Simulation summary

surface-hydroxylated m-HfO2(-111) (2.3 OH_t and 2.3 OH_br per nm²), C atom (in C12H30N4W; bonded to N and 3 C; C-N 1.44 Å, C-C 1.53 to 1.54 Å) of reacted W(NtBu)2(NMe2)2 (turned into C12H31N4OW (with OH from the slab, on Hf and O)), θ = 0.57 nm⁻²; PBEsol ΔSCF on r2SCAN+rVV10 geometries (remark: its lab check passed, but had no case like this; other products may be lower); C 1s binding energy (referenced to the vacuum level of the adsorbate-free surface, calibrated to one measured line) 291.40 eV
wurtzite GaN, Fe_Ga–Si_Ga, charge 0, C1 symmetry, local vibrational mode: the highest of 8, mainly a stretch of N-Si; PBEsol at r2SCAN's lattice; harmonic wavenumber ν̃ 807 cm⁻¹
gaseous CFI2, name: fluorodiiodomethyl radical; G0W0@ωB97X-D3(BJ)//ωB97X-D3(BJ) (remark: not checked against measurements); IE of occupied level 13, numbered from the top with degenerate levels merged 17.3 eV; IE of occupied level 14, numbered from the top with degenerate levels merged 20.5 eV; IE of occupied level 15, numbered from the top with degenerate levels merged 22.0 eV; IE of occupied level 16, numbered from the top with degenerate levels merged 23.8 eV; IE of occupied level 17, numbered from the top with degenerate levels merged 24.3 eV; IE of occupied level 18, numbered from the top with degenerate levels merged 38.8 eV
initially clean Mo(110) with 1.2 Cl atoms added per nm², recoil ejection of MoCl from the surface, MoCl kicked as a unit along the outward surface normal, shared ligands included, bound by 10 Mo-Mo and 2 Cl-Mo bonds, Mo 1.92 Å below the topmost atom, 0.84 nm² supercell, T = 0 K, one 9.083 eV recoil trajectory; r2SCAN molecular dynamics; magnetization integrated over the atomic spheres of the MoCl at 15.28 fs 0.00 Bohr magnetons; magnetization integrated over the atomic spheres of the MoCl at 31.53 fs 1.30 Bohr magnetons; magnetization integrated over the atomic spheres of the MoCl at 46.52 fs 2.38 Bohr magnetons; magnetization integrated over the atomic spheres of the MoCl at 66.53 fs 3.14 Bohr magnetons; magnetization integrated over the atomic spheres of the MoCl at 90.99 fs 3.52 Bohr magnetons; magnetization integrated over the atomic spheres of the MoCl at 116.7 fs 3.77 Bohr magnetons
H at an interstitial site in amorphous In-Ga-Zn oxide (In:Ga:Zn = 3:1:1 at. ratio), averaged over samples; DD-PBE0 + transition-state theory with r2SCAN prefactors (remark: a learned potential made the glass; the activation energy is too high, to judge by measurements); log₁₀(D / cm² s⁻¹) in charge state +1 at 100 °C -18.1
SiC in F-43m, cubic, Sc substituting for Si at the Si core of a 90° Shockley partial, Burgers vector 1/6⟨112⟩, line along ⟨110⟩, glide plane (111), core structure: glide set, with the double-period reconstruction, one defect per 12.3 Å of line; HSE06 on r2SCAN geometries (remark: the same calculation in r2SCAN missed its lab check in Si); binding energy to the dislocation (positive = attractive) at a Fermi level 0.64 eV above the VBM 3.47 eV; binding energy to the dislocation (positive = attractive) at a Fermi level 2.23 eV above the VBM 1.48 eV
MFM capacitor at V = 0 (film: Pca21 ZrO2 (001), both electrodes: W (110)), 8 cation planes thick, bcc W strained to fit the film, abrupt single-domain model, polarization counted from cubic fluorite, with 1/2 O added and 1/2 H added for each outermost cation at its top interface, polarized away from the top interface, planes counted from the interface that the polarization points away from; r2SCAN+rVV10 (remark: not checked against measurements); layer-resolved density of states at E_F for cation layer 1 0.033 per eV per cation; layer-resolved density of states at E_F for cation layer 2 0.0017 per eV per cation; layer-resolved density of states at E_F for cation layer 3 0.00014 per eV per cation; layer-resolved density of states at E_F for cation layer 4 1.1e-05 per eV per cation; layer-resolved density of states at E_F for cation layer 5 4.9e-05 per eV per cation; layer-resolved density of states at E_F for cation layer 6 0.00056 per eV per cation
F on O's site in amorphous Ga-Zn oxide (Ga:Zn = 2:1), at an O site originally bonded to Ga at 1.84 Å, Ga at 1.88 Å, Zn at 1.96 Å; HSE06 (remark: a learned potential made the glass; not checked against measurements; one site in one model; includes a lasting rearrangement of the glass); ΔE for filling V_O with ½F2 (q = 0 → +1, E_F = E_CBM, negative if favorable) -4.26 eV; ΔE for filling V_O with ½F2 (q = +2 → +1, E_F = E_CBM, negative if favorable) -5.43 eV
Si2Cl6(ad) → 2 SiCl3(ad) on Si-terminated NiSi2(111), precovered with 15.6 Si per nm², in-plane cell area 1.15 nm²; RPBE//rev-vdW-DF2 (remark: a lower path, on which other bonds change too, may exist; only an estimate, as no saddle converged; further bonds break past the saddle); TS energy vs. gas-phase reactant 3.38 eV
encounter complex of MoCl5 and CH3C(O)OH in the gas-phase protolysis yielding Mo(CH3C(O)O)Cl4 and HCl, in the doublet electronic state; PW6B95-D3(BJ)//ωB97X-D3(BJ) (remark: not checked against measurements); ΔH(298 K) relative to separated reactants -76.9 kJ mol⁻¹
V_O with 2 added H near the a-SiO2/a-InGaZnO4 interface, 3.1 Å into the a-InGaZnO4 from interface 2; HSE06 (remark: one site in one model; a lower structure may be missing; the passivant doesn't stay bonded at the defect; an unsure charge correction; not checked against measurements); E_b (positive = bound) vs. 2 isolated interstitial H atoms 6.0 Å into a-InGaZnO4, E_F at the VBM of a-InGaZnO4 -0.72 eV; E_b (positive = bound) vs. 2 isolated interstitial H atoms 6.0 Å into a-InGaZnO4, E_F at midgap of a-InGaZnO4 -0.72 eV
acid hydrolysis of the Sn–O bond in the SnO2 cluster model Sn(OH)F2-OSn(OH)3 by aqueous H3O⁺, 1 M etchant, +3 explicit H2O, hydrolytic cleavage; ωB97M-V/C-PCM//B3LYP-D4 (remark: this method missed its lab check; the change with temperature is unreliable; the metal has fewer neighbors than in many solids, so may react far more easily than its film; the metal may hold too few waters; ωB97M-V's barriers on metals are below measured ones; forms with a further bridge, which can be much lower, were left out); lg(k/s⁻¹) per bond from Eyring theory at 80 °C and c(etchant) = 1 mol/L 2.9; lg(k/s⁻¹) per bond from Eyring theory at 160 °C and c(etchant) = 1 mol/L 4.6
alpha-quartz SiO2, C_O–K_i, charge 0, spin 1/2, about C1 symmetry, nucleus: C with 3 Si at 1.82 to 1.84 Å, part of the defect and with the most spin; r2SCAN on HSE06 geometries (remark: in a test radical the isotropic part was over 25% off the all-electron value); ¹³C Fermi contact term a 117 MHz; anisotropic ¹³C HFC A_aniso (A∥ = A_iso + 2A_aniso) 69.4 MHz
gaseous CrOCl4, name: tetrachlorooxochromium; r2SCAN-D4//ωB97X-D3(BJ) (remark: not checked against measurements); IE_v 10.36 eV
tetragonal rutile SnO2, Pt_Sn, total magnetization (μB): 1 for q = +1, 0 for q = 0; r2SCAN + one-dimensional multiphonon theory with HSE06 coupling (remark: other routes probably dominate; such values missed their lab check badly, and real capture can be far faster); electron trapping cross-section at room temperature, direct multiphonon mechanism, trap charge +1 before capture 9e-20 cm²
pristine ruthenium (0001) substrate, C atom (bonded to 2 H, N and C; one of 4 alike) of intact adsorbed SiH2(NEt2)2, θ = 0.63 nm⁻²; r2SCAN on r2SCAN+rVV10 geometries (remark: at best metastable, as a reacted form is lower); ground-state Bader charge of C 0.41 e; Bader charge of C with the core hole (hole charge included) -0.72 e; number of electrons gained by the adsorbate on core-hole formation from Bader analysis, which overestimates the charge transfer 0.45; initial-state C 1s CLS range over like atoms (max − min) 0.46 eV
Si0.5Ge0.5(100)-(2×1), with one Cl on each dimer atom, etch step (*Ge)2(*SiCl)GeCl + Cl(g) → Ge-Cl-Si, with the radical bridging the two atoms whose bond has parted (Cl• breaking the Ge-Si dimer bond, from the Ge side), before the step the site Ge has bonds of 2.16 (to Cl), 2.44 and 2.45 (to Ge) and 2.47 Å (to Si), 1.22 nm² slab cell; HSE06-D3(BJ)//r2SCAN+rVV10 (remark: not checked against measurements; one random arrangement of the alloy; without the halogen atom's spin-orbit coupling); reactant adsorption energy before reaction (negative means binding) -0.20 eV
attack of OH⁻, accompanied by N(CH3)4⁺, that cleaves the Si–Ge bond of Si(OH)3-GeH3 (a molecular model of SiGe) in water, 1 M pre-complexed etchant, +3 explicit H2O, associative route; LC-ωPBE-D3(BJ)/SMD//B3LYP-D4 (remark: this method missed its lab check; ωB97M-V's barriers for Ge and SiGe are far above those from measured etch rates); free energy of activation ΔG_act (25 °C, max. rise from reactants or any prior minimum) 57.6 kJ mol⁻¹; base-10 logarithm of the per-bond Eyring rate in s⁻¹ at 25 °C and a pre-associated etchant concentration of 1 mol L⁻¹ 2.7
the gas-phase protolysis GeCl4 + (CH3)2NNH2 → GeCl3NHN(CH3)2 + HCl; PW6B95-D3(BJ)//ωB97X-D3(BJ); H(products) − H(reactants) at 298 K 33.5 kJ mol⁻¹
a single Mg adatom at a B step (with a triangular microfacet) of Au(111); r2SCAN+rVV10 (remark: this method missed its lab check on barriers); activation energy for adatom hopping on the upper terrace 0.104 eV; activation energy for adatom hopping along the foot of the step 0.195 eV; descent saddle-point energy for the hop mechanism, relative to the upper-edge adsorption site 0.304 eV; ES barrier for descent by hopping, E_saddle(step) − E_saddle(terrace) 0.232 eV; exchange barrier for interlayer transport down the step, measured from the upper-edge site 0.061 eV; Schwoebel barrier for exchange at the step edge (descent saddle less terrace saddle) -0.011 eV
amorphous In-Ga-Zn oxide (In:Ga:Zn = 3:2:1), O atom (neighbours Ga at 1.91 Å (which has 5 O), In at 2.08 Å (5 O), In at 2.12 Å (6 O)), defect-free, quenched sample 3, 1 eV broadening, energy scale calibrated to ZnO's measured peak; r2SCAN with half a core hole (remark: not checked against measurements; a learned potential made the glass); oxygen K-edge photoabsorption cross section at peak 1 of 3 1.12 Mb; O K-edge absorption cross section at the 2nd of 3 peaks 0.62 Mb; oxygen K-edge X-ray absorption cross section at peak 3 of 3 0.87 Mb
the aqueous equilibrium [TeO(OH)2(H2O)] + C2H2O4 ⇌ [Te(C2HO4)(OH)3] + H2O, ligand, in any protonation state: oxalate; PBE0-D3(BJ)/SMD//B3LYP-D4 with no outer waters (remark: not checked against measurements, and ωB97M-V/SMD's mean absolute error on binding constants is 9.3 log units); common logarithm of the reaction equilibrium constant at 25 °C 5.7
product complex of the gas-phase ligand exchange WOF4 + Al(N(CH3)2)3 → WO(N(CH3)2)F3 + Al(N(CH3)2)2F, spin multiplicity 1; PBE0-D3(BJ)//ωB97X-D3(BJ) (remark: not checked against measurements); ΔH(298 K) relative to separated reactants -216.8 kJ mol⁻¹
bare Co(0001), band of the C-H stretch of CH bonded to two C and two Co (one mode per cell) at the reacting site after the step aniline → NHPh* + H* (aniline dissociates at a bond to H), 0.8 nm² cell; PBEsol (remark: such values missed their lab check in r2SCAN+rVV10; the product may have lower forms); band position (harmonic approximation) 2841 cm⁻¹
a regular Al-O bond near the interface of Al2O3 on Si(001), 1.8 Å into the amorphous Al2O3 from interface 1, the upper (001) face of Si against Al2O3, total charge 0, reaction: Al-O + H2O → Al-OH + H-O; HSE06 (remark: one path at one site in one model; an end point may not be fully relaxed; the path dips below its start; not checked against measurements); energy change from the isolated neutral site and gaseous H2O to the initial state 0.20 eV
wurtzite AlN, C_N–S_N, charge-state-specific ground-state geometry; HSE06 (remark: not checked against measurements); Ω_rel at q = 0 15.9 Å^3; biaxial strain coefficient of the formation energy, (001) plane, tensile strain positive, charge state q = 0 -336 meV/%; formation energy change per unit tensile strain under [100] uniaxial stress, defect charge 0 -119 meV/%
amorphous mixed oxide of indium, gallium and zinc in the atomic proportions 5:1:3, O atom (bonded to 2 In and 1 Zn; to 2 In and 2 Zn without the defect; 2.73 Å from the defect) at an O vacancy holding one H (charge -1; as H on metal; the missing O was bonded to 1 In, 1 Ga and 1 Zn; nearest metals Zn at 1.5 Å, In at 2.1 Å, Ga at 2.5 Å, Zn at 3.3 Å and Zn at 3.4 Å); r²SCAN (remark: such values missed their lab check; a learned potential made the glass; it may ionize in a larger cell; metals trap two of the electrons, and in HSE06 such forms are almost never as stable as charge +1); NQCC C_Q for ¹⁷O 5.85 MHz; electric-field-gradient (EFG) asymmetry η 0.44
a shorted capacitor of polar (Pca21) Hf0.5Zr0.5O2 (001) between RuAl(110) electrodes, 8 cation planes thick, ordered alloy, CsCl-type RuAl strained to fit the film, abrupt single-domain model, polarization counted from cubic fluorite, with 1 O added for each outermost cation at its top interface, polarized away from the top interface; r2SCAN+rVV10 (remark: not checked against measurements; an electrode reconstructed; includes any change in the interface's reconstruction); energy relative to the stoichiometric interface (O2 reference at 0 K, uncorrected) -3.63 eV per O added
SiO2 on Si0.75Ge0.25(001) strained to Si, Si dangling bond (backed by two Si and one Ge, a model of the Pb1 centre) near the interface, 1.0 Å into the Si0.75Ge0.25 from interface 1, total charge 0, reaction: Si• + NH3 → Si-NH2 + H; LC-ωPBE (remark: one path at one site in one model; the bonds that change differ from those named; the released atom ends up bonded, not free; not checked against measurements); forward barrier height 1.89 eV
SrTiO3 in the cubic Pm-3m structure with 6.25% of the Ti atoms replaced by Ce (1.0×10²¹ cm⁻³), periodic charge-neutral doping, pristine r2SCAN lattice constants, SOC not included; TASK on r2SCAN geometries (remark: not checked against measurements; forms that distort the whole host were lower); CB velocity ratio (doped/undoped, corrected for zone folding, at the E_F expected for 1 e⁻ per dopant) 1; spectral weight of the unfolded conduction band at the level corresponding to one electron per dopant 70 %; Ce-derived fraction of the conduction band (CB) at the nominal Fermi level for one electron per impurity 0.4 %; contribution of the replaced host atom to the conduction band before doping, at the Fermi level for one electron per dopant 6.0 %
CCHCHCHCHC* on TiSi2(131) (C54 phase, Si/Ti termination, cell with a < b < c); r2SCAN+rVV10//rev-vdW-DF2 (remark: the same calculation in rev-vdW-DF2 missed its lab check); formation energy w.r.t. CH4(g) + H2(g) 7.16 eV
elementary step NH3* → NH2* + H* on F-covered Rh(111) with 11.9 preadsorbed F atoms per nm², in-plane cell area 1.01 nm²; harmonic transition-state theory on rev-vdW-DF2 (remark: this method missed its lab check on clean surfaces' barriers; any barrier to entering the layer is left out); log10 γ (reaction probability per gas-phase collision with the surface, no blocking by the layer, 300 °C) -5.9